Simulation summary

With r2SCAN+rVV10, we obtain for a surface Ru atom (bonded to O and 9 Ru; 1.1 Å below the surface's top heavy atom; one of 12 alike) of Ru(0001) surface with a 1/4 ML p(2×2) oxygen adlayer in hcp hollow sites a bond length d(Ru-O) of 2.00 Å, a min. Ru-Ru bond distance of 2.54 Å and a maximum Ru–Ru bond length of 2.86 Å.